Simulation summary

HSE06 on r2SCAN geometries run on amorphous Ga-Zn-O with Ga:Zn = 5:1, O atom (bonded to 3 Ga; 2.87 Å from the defect) at an O vacancy holding one H (charge +1; as H on metal; the missing O was bonded to 3 Ga; nearest metals Ga at 1.9 Å, Ga at 2.0 Å, Ga at 2.1 Å, Ga at 3.0 Å and Ga at 3.5 Å) (remark: such values missed their lab check; a learned potential made the glass) finished: C_Q (e²qQ/h) of ¹⁷O = 4.36 MHz
LAK on r2SCAN geometries run on a-InGaZnO (In:Ga:Zn = 1:4:1), O atom (bonded to 2 Ga and 1 Zn; 3.56 Å from the defect) at interstitial H (charge -1; as a hydroxyl; nearest metals Ga at 2.4 Å, Ga at 2.5 Å, Ga at 2.6 Å, Ga at 3.0 Å and In at 3.1 Å) (remark: such values missed their lab check; a learned potential made the glass; metals trap two of the electrons, and in HSE06 such forms are almost never as stable as charge +1) finished: C_Q (e²qQ/h) of ¹⁷O = 4.48 MHz
DFT-r2SCAN run on a-InGaZnO (In:Ga:Zn = 10:1:1), O atom (bonded to 2 In and 1 Ga; 1.92 Å from the defect) at an O vacancy (charge +2; the missing O was bonded to 3 In and 1 Ga; nearest metals Ga at 2.0 Å, In at 2.3 Å, In at 2.4 Å, In at 2.9 Å and In at 3.5 Å) (remark: such values missed their lab check; a learned potential made the glass; includes a lasting rearrangement of the glass) finished: C_Q (e²qQ/h) of ¹⁷O = 5.96 MHz, asymmetry parameter of the nuclear quadrupole interaction = 0.18
HSE06 on r2SCAN geometries run on amorphous In-Ga-O with In:Ga = 1:1, O atom (bonded to 3 In and 1 Ga; 3.67 Å from the defect) at an O vacancy holding one H (charge -1; as H on metal; the missing O was bonded to 3 In and 1 Ga; nearest metals Ga at 1.7 Å, In at 2.0 Å, In at 2.4 Å, In at 2.7 Å and In at 2.9 Å) (remark: such values missed their lab check; a learned potential made the glass; the structure isn't a minimum in HSE06; it may ionize in a larger cell; metals trap two of the electrons, and in HSE06 such forms are almost never as stable as charge +1) finished: C_Q (e²qQ/h) of ¹⁷O = 4.22 MHz
HSE06 on r2SCAN geometries run on amorphous Ga-Zn-O with Ga:Zn = 2:1, O atom (bonded to 2 Ga and 1 Zn; 2.89 Å from the defect) at an O vacancy holding one H (charge +1; as H on metal; the missing O was bonded to 2 Ga and 2 Zn; nearest metals Ga at 2.2 Å, Zn at 2.4 Å, Ga at 2.4 Å, Zn at 2.6 Å and Ga at 3.5 Å) (remark: such values missed their lab check; a learned potential made the glass) finished: C_Q (e²qQ/h) of ¹⁷O = 4.32 MHz
DFT-r2SCAN run on amorphous In-Zn oxide (In:Zn = 5:1), O atom (bonded to 2 In and 1 Zn; 2.73 Å from the defect) at interstitial H (charge +1; as a hydroxyl; nearest metals Zn at 2.5 Å, In at 2.6 Å, In at 2.6 Å, In at 3.0 Å and Zn at 3.2 Å) (remark: such values missed their lab check; a learned potential made the glass) finished: C_Q (e²qQ/h) of ¹⁷O = 5.07 MHz, asymmetry parameter of the nuclear quadrupole interaction = 0.15
DFT-r2SCAN run on amorphous In-Zn-O with In:Zn = 1:3, O atom (bonded to 1 In and 3 Zn; 3.63 Å from the defect) at an O vacancy (charge 0; the missing O was bonded to 2 In and 1 Zn; nearest metals In at 2.0 Å, In at 2.1 Å, Zn at 2.6 Å, Zn at 2.8 Å and Zn at 3.4 Å) (remark: such values missed their lab check; a learned potential made the glass; it may ionize in a larger cell; the sign means little, as η is near 1) finished: C_Q (e²qQ/h) of ¹⁷O = 2.64 MHz, asymmetry parameter of the nuclear quadrupole interaction = 0.97
HSE06 on r2SCAN geometries run on low-density amorphous InGaZnO4 (4.75 g/cm³), O atom (bonded to 1 In, 1 Ga and 1 Zn; 3.30 Å from the defect) at two interstitial H from a split H2 (charge 0; as one H on metal and a hydroxyl; the metals nearest to either H are Zn at 1.9 Å, In at 1.9 Å, Ga at 2.4 Å, In at 2.5 Å and Zn at 3.2 Å) (remark: such values missed their lab check; a learned potential made the glass) finished: C_Q (e²qQ/h) of ¹⁷O = 4.81 MHz
DFT-r2SCAN run on amorphous In-Zn-O with In:Zn = 2:1, O atom (bonded to 4 In; 2.93 Å from the defect) at an O vacancy holding one H (charge -1; as H on metal; the missing O was bonded to 3 In; nearest metals In at 1.7 Å, In at 2.3 Å, In at 2.5 Å, In at 3.0 Å and In at 3.0 Å) (remark: such values missed their lab check; a learned potential made the glass; the structure isn't a minimum in HSE06; it may ionize in a larger cell; metals trap two of the electrons, and in HSE06 such forms are almost never as stable as charge +1) finished: C_Q (e²qQ/h) of ¹⁷O = -2.84 MHz, asymmetry parameter of the nuclear quadrupole interaction = 0.16
HSE06 on r2SCAN geometries run on a-InGaZnO (In:Ga:Zn = 5:1:3), O atom (bonded to 2 In and 1 Ga at 1.87 to 2.13 Å), undefected host, quenched structure no. 5 (remark: such values missed their lab check; a learned potential made the glass) finished: C_Q (e²qQ/h) of ¹⁷O = 4.91 MHz
DFT-r2SCAN run on amorphous Ga-Zn oxide (Ga:Zn = 1:2), O atom (bonded to 1 Ga and 3 Zn at 1.81 to 2.21 Å), defect-free, quenched sample 4 (remark: such values missed their lab check; a learned potential made the glass) finished: C_Q (e²qQ/h) of ¹⁷O = -3.36 MHz, asymmetry parameter of the nuclear quadrupole interaction = 0.48
HSE06 on r2SCAN geometries run on amorphous In-Ga-Zn oxide (In:Ga:Zn = 1:2:1), O atom (bonded to 3 In and 1 Ga; 3.44 Å from the defect) at an O vacancy (charge 0; the missing O was bonded to 1 In and 2 Zn; nearest metals Zn at 1.6 Å, In at 1.6 Å, Zn at 1.9 Å, Ga at 3.4 Å and Ga at 3.6 Å) (remark: such values missed their lab check; a learned potential made the glass) finished: C_Q (e²qQ/h) of ¹⁷O = 2.16 MHz
HSE06 on r2SCAN geometries run on a-InGaZnO (In:Ga:Zn = 2:1:3), O atom (bonded to 4 In at 2.08 to 2.40 Å), undefected host, quenched structure no. 6 (remark: such values missed their lab check; a learned potential made the glass) finished: C_Q (e²qQ/h) of ¹⁷O = -2.50 MHz
DFT-r2SCAN run on amorphous In-Ga-O with In:Ga = 3:1, O atom (bonded to 2 In and 1 Ga; 2.65 Å from the defect) at interstitial H (charge +1; as a hydroxyl; nearest metals Ga at 2.2 Å, In at 2.6 Å, In at 3.0 Å, Ga at 3.1 Å and In at 3.2 Å) (remark: such values missed their lab check; a learned potential made the glass) finished: C_Q (e²qQ/h) of ¹⁷O = 4.36 MHz, asymmetry parameter of the nuclear quadrupole interaction = 0.34
DFT-r2SCAN run on amorphous In-Ga-Zn oxide (In:Ga:Zn = 4:1:1), O atom (bonded to 2 In and 1 Ga at 1.88 to 2.13 Å), defect-free, quenched sample 5 (remark: such values missed their lab check; a learned potential made the glass) finished: C_Q (e²qQ/h) of ¹⁷O = 5.47 MHz, asymmetry parameter of the nuclear quadrupole interaction = 0.49
LAK on r2SCAN geometries run on amorphous In-Zn-O with In:Zn = 1:5, O atom (bonded to 4 Zn; 3.07 Å from the defect) at interstitial H (charge -1; as a hydroxyl; nearest metals Zn at 2.4 Å, Zn at 2.5 Å, Zn at 2.7 Å, Zn at 2.8 Å and In at 2.8 Å) (remark: such values missed their lab check; a learned potential made the glass; it may ionize in a larger cell; metals trap two of the electrons, and in HSE06 such forms are almost never as stable as charge +1; includes a lasting rearrangement of the glass) finished: C_Q (e²qQ/h) of ¹⁷O = -2.48 MHz
LAK on r2SCAN geometries run on amorphous In2O3, O atom (bonded to 4 In; 3.64 Å from the defect) at an O vacancy (charge +2; the missing O was bonded to 4 In; nearest metals In at 2.1 Å, In at 2.1 Å, In at 2.6 Å, In at 3.0 Å and In at 3.5 Å) (remark: such values missed their lab check; a learned potential made the glass) finished: C_Q (e²qQ/h) of ¹⁷O = 4.65 MHz
LAK on r2SCAN geometries run on a-InGaZnO (In:Ga:Zn = 5:1:6), O atom (bonded to 3 In and 1 Zn; 3.57 Å from the defect) at an O vacancy holding one H (charge +1; as H on metal; the missing O was bonded to 3 In and 1 Ga; nearest metals Ga at 1.7 Å, In at 2.4 Å, In at 2.4 Å, In at 2.8 Å and Zn at 3.5 Å) (remark: such values missed their lab check; a learned potential made the glass; the sign means little, as η is near 1) finished: C_Q (e²qQ/h) of ¹⁷O = -2.30 MHz
DFT-r2SCAN run on amorphous Ga-Zn-O with Ga:Zn = 1:1, O atom (bonded to 2 Ga and 1 Zn; 2.24 Å from the defect) at interstitial H (charge -1; as H on metal; nearest metals Ga at 1.5 Å, Zn at 2.8 Å, Zn at 2.9 Å, Ga at 3.1 Å and Ga at 3.2 Å) (remark: such values missed their lab check; a learned potential made the glass; usually not the lowest form at this charge) finished: C_Q (e²qQ/h) of ¹⁷O = 4.69 MHz, asymmetry parameter of the nuclear quadrupole interaction = 0.80
LAK on r2SCAN geometries run on a-InGaZnO (In:Ga:Zn = 1:3:6), O atom (bonded to 1 Ga and 2 Zn; 3.14 Å from the defect) at an O vacancy holding one H (charge +1; as H on metal; the missing O was bonded to 1 Ga and 3 Zn; nearest metals Ga at 1.8 Å, Zn at 2.0 Å, Zn at 2.3 Å, Zn at 2.8 Å and Ga at 3.4 Å) (remark: such values missed their lab check; a learned potential made the glass) finished: C_Q (e²qQ/h) of ¹⁷O = 5.00 MHz
LAK on r2SCAN geometries run on amorphous In-Ga-O with In:Ga = 1:5, O atom (bonded to 1 In and 2 Ga; to 2 In and 2 Ga without the defect; 2.25 Å from the defect) at an O vacancy (charge +2; the missing O was bonded to 4 Ga; nearest metals Ga at 2.2 Å, Ga at 2.3 Å, Ga at 3.1 Å, Ga at 3.1 Å and Ga at 3.1 Å) (remark: such values missed their lab check; a learned potential made the glass; includes a lasting rearrangement of the glass) finished: C_Q (e²qQ/h) of ¹⁷O = 5.18 MHz
LAK on r2SCAN geometries run on amorphous In-Ga-O with In:Ga = 1:2, O atom (of a hydroxyl; neighbours Ga at 2.09 Å (which has 5 O), In at 2.23 Å (5 O), In at 2.35 Å (6 O); H at 1.007 Å; 1.01 Å from the defect) at interstitial H (charge +1; as a hydroxyl; nearest metals Ga at 2.3 Å, In at 2.4 Å, In at 2.6 Å, Ga at 2.7 Å and In at 2.9 Å) (remark: such values missed their lab check; a learned potential made the glass; the sign means little, as η is near 1) finished: C_Q (e²qQ/h) of ¹⁷O = -3.26 MHz, asymmetry parameter of the nuclear quadrupole interaction = 0.73
HSE06 on r2SCAN geometries run on a-InGaZnO (In:Ga:Zn = 3:1:1), O atom (bonded to 1 In and 2 Ga; 2.57 Å from the defect) at interstitial H (charge -1; as a hydroxyl; nearest metals Ga at 2.5 Å, In at 2.6 Å, In at 2.7 Å, Zn at 2.8 Å and In at 2.8 Å) (remark: such values missed their lab check; a learned potential made the glass; it may ionize in a larger cell; metals trap two of the electrons, and in HSE06 such forms are almost never as stable as charge +1) finished: C_Q (e²qQ/h) of ¹⁷O = 4.87 MHz
LAK on r2SCAN geometries run on a-InGaZnO (In:Ga:Zn = 1:1:2), O atom (bonded to 1 Ga and 3 Zn; 2.88 Å from the defect) at an O vacancy with one H 2.2 Å away (charge -1; as H on metal; the missing O was bonded to 2 Ga and 1 Zn; the metals nearest to the vacant site are Ga at 1.6 Å, Zn at 1.7 Å, Ga at 2.7 Å, Zn at 3.1 Å and Zn at 3.2 Å) (remark: such values missed their lab check; a learned potential made the glass; metals trap two of the electrons, and in HSE06 such forms are almost never as stable as charge +1; includes a lasting rearrangement of the glass) finished: C_Q (e²qQ/h) of ¹⁷O = -2.87 MHz